Computed values

tetragonal Ti₃VO₈ (space group P4̄m2, No. 115), at p = 5 GPa by RPBE => cell volume per atom 11.4 A^3/atom